DFT results

1. As on Ga's site with added H near the interface of Al2O3 on As-terminated In0.5Ga0.5As(001), 5.5 Å into the In0.5Ga0.5As from interface 1, the upper As-terminated (001) face of In0.5Ga0.5As against Al2O3: HSE06 hybrid DFT (remark: one site in one model; the passivant doesn't stay bonded at the defect; not checked against measurements) energy gained by binding H, relative to interstitial H 9.1 Å into In0.5Ga0.5As, for E_F at the In0.5Ga0.5As valence-band edge 0.32 eV, ΔE_b (positive if bound) with respect to H_i 9.1 Å deep in the In0.5Ga0.5As, E_F at midgap(In0.5Ga0.5As) 0.63 eV, binding energy (bound if positive) versus interstitial H at a depth of 9.1 Å in In0.5Ga0.5As, Fermi energy at the CBM of In0.5Ga0.5As 0.63 eV